According to harmonic transition-state theory on RPBE//rev-vdW-DF2, the reaction CH3OH* → CH3* + OH* on Ir(111) precovered with 2.9 PF3 per nm² (1.03 nm² cell) has a log10 of the forward rate coefficient in s⁻¹ at 200 °C of -8.5, a log10 of the forward rate coefficient in s⁻¹ at 300 °C of -4.6, a log10 of the forward rate coefficient in s⁻¹ at 400 °C of -1.9, a log10 of the reverse rate coefficient in s⁻¹ per surface site at 300 °C, for unit coverages of the reacting species of -4.2 and a log₁₀ of the reaction probability per gas-surface collision at 300 °C, without blocking by the layer of -21.4.

According to harmonic transition-state theory on RPBE//rev-vdW-DF2, SiH₂OH(a) → SiHOH(a) + H(a) on the Ru(101̄1) facet has a log10 of the forward rate coefficient in s⁻¹ at 200 °C of 12.8, a log10 of the forward rate coefficient in s⁻¹ at 300 °C of 12.8, a log10 of the forward rate coefficient in s⁻¹ at 400 °C of 12.8 and a log10 of the reverse rate coefficient in s⁻¹ per surface site at 300 °C, for unit coverages of the reacting species of 10.4.

At the harmonic transition-state theory on rev-vdW-DF2 level, the reaction Mo((CH3)3CN)2(N(CH3)2)2* → Mo((CH3)3CN)2(CH3NCH2)(N(CH3)2)* + H* on Si-terminated tetragonal MoSi2(112) precovered with 2.4 N(CH3)2 per nm² (1.65 nm² cell) (remark: this method missed its lab check on clean surfaces' barriers; may be too fast, as any rise to the separated fragments isn't counted) shows a log10 of the forward rate coefficient in s⁻¹ at 200 °C of -6.4, a log10 of the forward rate coefficient in s⁻¹ at 300 °C of -3.3, a log10 of the forward rate coefficient in s⁻¹ at 400 °C of -1.1 and a log₁₀ of the reaction probability per gas-surface collision at 300 °C, without blocking by the layer of -9.0.

At the harmonic transition-state theory on optB88-vdW//rev-vdW-DF2 level, the reaction AlH3(N(CH3)3)* → AlH3* + N(CH3)3* on Al-terminated D023-ZrAl3(110) (remark: the same calculation in rev-vdW-DF2 missed its lab check on barriers) shows a log10 of the forward rate coefficient in s⁻¹ at 200 °C of 6.0, a log10 of the forward rate coefficient in s⁻¹ at 300 °C of 7.2, a log10 of the forward rate coefficient in s⁻¹ at 400 °C of 8.1, a log10 of the reverse rate coefficient in s⁻¹ per surface site at 300 °C, for unit coverages of the reacting species of 5.0 and a log10 γ at 300 °C, γ = reaction probability per gas-surface collision of 0.0.

At the harmonic transition-state theory on RPBE//rev-vdW-DF2 level, CH₃CH₂CHCH₂(a) → CH₃CHCHCH₂(a) + H(a) on the Rh(100) facet shows a log10 of the forward rate coefficient in s⁻¹ at 200 °C of 11.3, a log10 of the forward rate coefficient in s⁻¹ at 300 °C of 11.5, a log10 of the forward rate coefficient in s⁻¹ at 400 °C of 11.8, a log10 of the reverse rate coefficient in s⁻¹ per surface site at 300 °C, for unit coverages of the reacting species of 7.4 and a log10 γ at 300 °C, γ = reaction probability per gas-surface collision of -3.0.

According to harmonic transition-state theory on optB88-vdW//rev-vdW-DF2, the reaction MoCl5* + Al* → MoCl4* + AlCl* on Mo(321) precovered with 5.4 Al per nm² (1.11 nm² cell) (remark: the same calculation in rev-vdW-DF2 missed its lab check on clean surfaces' barriers; it may split as it lands; may be too fast, as any rise to the separated fragments isn't counted) has a log10 of the forward rate coefficient in s⁻¹ per surface site at 200 °C, for unit coverages of the reactants of 11.4, a log10 of the forward rate coefficient in s⁻¹ per surface site at 300 °C, for unit coverages of the reactants of 11.7 and a log10 of the forward rate coefficient in s⁻¹ per surface site at 400 °C, for unit coverages of the reactants of 11.9.

At the harmonic transition-state theory on rev-vdW-DF2 level, the reaction AlH(N(CH3)2)* → AlH* + N(CH3)2* on Al/Cu-terminated θ-CuAl2(101) (remark: this method missed its lab check on barriers) shows a log10 of the forward rate coefficient in s⁻¹ at 200 °C of 3.1, a log10 of the forward rate coefficient in s⁻¹ at 300 °C of 4.9, a log10 of the forward rate coefficient in s⁻¹ at 400 °C of 6.1 and a log10 of the reverse rate coefficient in s⁻¹ per surface site at 300 °C, for unit coverages of the reacting species of 6.2.

At the harmonic transition-state theory on rev-vdW-DF2 level, the TiSi₂(131) surface step TiF₄(ad) → TiF₃(ad) + F(ad) (Strukturbericht C54, Si/Ti-terminated, cell edges a < b < c) (remark: this method missed its lab check on barriers; the barrier may be too low, as DFT didn't follow the whole path) shows a log10 of the forward rate coefficient in s⁻¹ at 200 °C of 9.7, a log10 of the forward rate coefficient in s⁻¹ at 300 °C of 10.3, a log10 of the forward rate coefficient in s⁻¹ at 400 °C of 10.6, a log10 of the reverse rate coefficient in s⁻¹ per surface site at 300 °C, for unit coverages of the reacting species of 2.4 and a log10 γ at 300 °C, γ = reaction probability per gas-surface collision of 0.0.